Simulation summary

DFT (PBE) run on Sr₂MgReO₆ in Fm3̄m, fluorine-on-oxygen substitution (F_O), 1 in 24 finished: lattice constant a = 7.973 Å, mean distance from the doped site to its 2 nearest neighbours = 2.075 Å, change in volume per atom = 0.629 %
LAK run on MoSi2-type OsAl₂, neutral interstitial oxygen (Oᵢ), under -1.6% of biaxial strain in the (001) plane, 27-atom cell, Os-rich (remark: doubtful: it includes the strain energy of another functional's geometry) finished: formation energy = -1.0 eV
DFT (PBE) run on Cd₃SSe₂ in P3̄m1, aluminum-on-cadmium substitution (Al_Cd) (next to 6 Se), 1 in 12 finished: density of states within about 0.4 eV of the Fermi level = 0.080 states/eV per atom
vdW-DF-cx run on rock-salt calcium monoselenide, bismuth-on-calcium substitution (Bi_Ca), 1 in 16 (remark: doubtful: the moment doesn't fit the electron count, so bands are partly filled on this k-mesh) finished: net spin moment of the cell = 0.721 μB, largest spin moment on one atom = 0.224 μB